DFT results

| formula | symmetry | case | functional | result |
|---|---|---|---|---|
| monoclinic MnCoFe6Pd2Ni2 | Pm, no. 6 | (1,1) superlattice | PET-OMat-S (machine-learned potential) | energy of formation 0.03 eV/atom |
| Mo6AlPt | Pm-3 | 1 + 1 superlattice | EAM (force field) | elastic Debye temperature 418.4 K |